[r2SCAN+rVV10] Si DB backed by three O atoms near the Si0.75Ge0.25(110)/SiO2 interface, Si0.75Ge0.25 strained to Si, 4.3 Å into the amorphous SiO2 from interface 2, total charge 0, reaction: Si• + H2 → Si-H + H (remark: one path at one site in one model; the products have a lower arrangement; the same calculation in HSE06 missed its lab check): energy change from the isolated neutral dangling bond and gaseous H2 to the final state = 0.39 eV
[LC-ωPBE] a Si dangling bond (backed by three Si) near the interface of SiO2 on Si(001), 0.7 Å into the Si from interface 2, total charge 0, reaction: Si• + H2 → Si-H + H (remark: one path at one site in one model; the released atom ends up bonded, not free; an end point may not be fully relaxed; the path dips below its end; the same calculation in HSE06 missed its lab check): energy change from the isolated neutral dangling bond and gaseous H2 to the final state = 0.20 eV
[r²SCAN] two-Si-backed N dangling-bond trap near Si3N4 on polar-face GaN, 1.8 Å into the amorphous Si3N4 from interface 2, the N face, (000-1), of GaN against Si3N4, total charge 0, reaction: among the atoms of N• + H2, a step that breaks N-H and N-H and forms N-H (remark: one path at one site in one model; the products have a lower arrangement; not checked against measurements): energy change from the isolated neutral dangling bond and gaseous H2 to the final state = 0.01 eV
[r2SCAN+rVV10] a C dangling bond (backed by three Si) near the interface of SiO2 on the polar faces of 4H-SiC (model 4), 0.8 Å into the 4H-SiC from interface 2, the C face, (000-1), of 4H-SiC against SiO2, total charge 0, reaction: C• + H2 → C-H + H (remark: one path at one site in one model; the products have a lower arrangement; the same calculation in HSE06 missed its lab check): energy change from the isolated neutral dangling bond and gaseous H2 to the final state = 0.44 eV
[r²SCAN] a Si dangling bond (backed by three Si) near the interface of HfO2/SiO2 on Si(001), 0.6 Å into the Si from interface 4, the lower (001) face of Si against SiO2, total charge 0, reaction: Si• + H2 → Si-H + H (remark: one path at one site in one model; the released atom ends up bonded, not free; an end point may not be fully relaxed; the path dips below its end; the same calculation in HSE06 missed its lab check): energy change from the isolated neutral dangling bond and gaseous H2 to the final state = 0.60 eV
[HSE] an N dangling bond (backed by two Ga and one Al) near the interface of Al2O3 on Al0.25Ga0.75N(0001), 1.1 Å into the Al0.25Ga0.75N from interface 2, the N face, (000-1), of Al0.25Ga0.75N against Al2O3, total charge 0, reaction: N• + H2 → N-H + H (remark: one path at one site in one model; not checked against measurements): energy change from the isolated neutral dangling bond and gaseous H2 to the final state = 0.24 eV, ΔE of reaction, isolated reactants to isolated products = -0.28 eV
[HISS] Ga dangling bond with two Sb and one O back-bond near the Al2O3/Ga-terminated GaSb(001) interface, 0.2 Å into the GaSb from interface 1, the upper cation-terminated (001) face of GaSb against Al2O3, total charge 0, reaction: Ga• + H2 → Ga-H + H (remark: one path at one site in one model; the released atom ends up bonded, not free; the products have a lower arrangement; not checked against measurements): energy change from the isolated neutral dangling bond and gaseous H2 to the final state = 0.53 eV
[LC-ωPBE] a Ga dangling bond (backed by three As) near the interface of HfO2 on GaAs(110), 1.0 Å into the GaAs from interface 1, the upper (110) face of GaAs against HfO2, total charge 0, reaction: Ga• + H2 → Ga-H + H (remark: one path at one site in one model; the H2 is bound to the site; the released atom ends up bonded, not free; an end point may not be fully relaxed; the products have a lower arrangement; not checked against measurements): energy change from the isolated neutral dangling bond and gaseous H2 to the final state = 0.67 eV